With HISS, we obtain for a water interstitial (H2O or 2 OH) in a-InGaZnO4 (low density, 5.53 g cm⁻³) (at a site beside a void where it rests at charge 0 as two hydroxyls, with O bonded to Zn at 1.96 Å, In at 2.22 Å, and O bonded to In at 2.23 Å, In at 2.23 Å, In at 2.57 Å) (remark: a learned potential made the glass; not checked against measurements, and a related check on crystals missed; one site in one model; includes a lasting rearrangement of the glass) an energy as two hydroxyls less that as the whole molecule of -0.70 eV.